DFT results

With EAM (force field), we obtain for orthorhombic Ta5Mo (Cmmm) (remark: without LO-TO splitting) a highest-frequency Γ mode without LO–TO splitting of 194 1/cm.

With r2SCAN meta-GGA, we obtain for LaPdSn (P-62m) an average DOS within approximately ±0.2 eV of the Fermi level of 0.275 states/eV per atom.